First-principles data

When BaLa2ThO6 (No. 164) (gap: HSE06, wavelength: 589, thickness: 500) is calculated with r²SCAN with independent particles and HSE06's gap, at long wavelengths, the static refractive index in the independent-particle approximation is 2.02 and the zero-frequency birefringence at the independent-particle level is 0.008.